Simulation summary

At the DFT-r2SCAN level, KTiS$_{2}$ (R$\bar{3}$m) shows an energy width ΔE of the hyperbolic window of 0.44 eV and an interband ε$_{2}$ averaged over 800–2500 nm of 4.9.
At the DFT-r2SCAN level, RhIr$_{2}$Zn$_{3}$Ga$_{3}$ (P$\bar{6}$2m) shows an energy width ΔE of the hyperbolic window of 0.00 eV and an interband ε$_{2}$ averaged over 800–2500 nm of 30.
At the DFT-r2SCAN level, Pd$_{4}$In$_{3}$Al (P4/mmm) shows an energy width ΔE of the hyperbolic window of 0.00 eV and an interband ε$_{2}$ averaged over 800–2500 nm of 8.2.
According to DFT-r2SCAN, YMg$_{2}$As$_{2}$ (P$\bar{3}$m1) has an energy width ΔE of the hyperbolic window of 0.87 eV and an interband ε$_{2}$ averaged over 800–2500 nm of 4.1.
According to DFT-r2SCAN, SrPd$_{3}$Pt$_{2}$ (P6/mmm) has an energy width ΔE of the hyperbolic window of 0.00 eV and an interband ε$_{2}$ averaged over 800–2500 nm of 41.
At the r2SCAN+rVV10 level, SrAu$_{3}$Sb (Cmcm) shows an energy width ΔE of the hyperbolic window of 0.00 eV and an interband ε$_{2}$ averaged over 800–2500 nm of 46.
At the DFT-r2SCAN level, SrRhPdAs$_{2}$ (I$\bar{4}$m2) shows an energy width ΔE of the hyperbolic window of 0.00 eV and an interband ε$_{2}$ averaged over 800–2500 nm of 24.
At the DFT-r2SCAN level, Mg$_{4}$PtAu$_{2}$ (R$\bar{3}$m) shows an energy width ΔE of the hyperbolic window of 0.00 eV and an interband ε$_{2}$ averaged over 800–2500 nm of 34.
At the DFT-r2SCAN level, YPd$_{4}$Ge$_{2}$ (P4$_{2}$/mnm) shows an energy width ΔE of the hyperbolic window of 0.00 eV and an interband ε$_{2}$ averaged over 800–2500 nm of 44.
According to DFT-r2SCAN, La$_{2}$MgCoZn (P4/mmm) has an energy width ΔE of the hyperbolic window of 0.00 eV and an interband ε$_{2}$ averaged over 800–2500 nm of 44.
According to DFT-r2SCAN, ZrBe$_{2}$ (P6/mmm) has an energy width ΔE of the hyperbolic window of 0.00 eV and an interband ε$_{2}$ averaged over 800–2500 nm of 26.
According to DFT-r2SCAN, U (Cmcm) has an energy width ΔE of the hyperbolic window of 0.00 eV and an interband ε$_{2}$ averaged over 800–2500 nm of 84.